With DFT-HSE06, we obtain for cobalt at an interstitial site (Co_i) in GaAs (charge +1, spin 1, about Td symmetry, nucleus: As with 4 Ga at 2.41 to 2.46 Å, 4.98 Å from the atom with the most spin, mean of 4 alike) an arsenic-75 quadrupolar coupling constant C_Q of 31.7 MHz, a η of 0.00 and a spin density integrated over the atom's Voronoi cell of -0.001 electrons.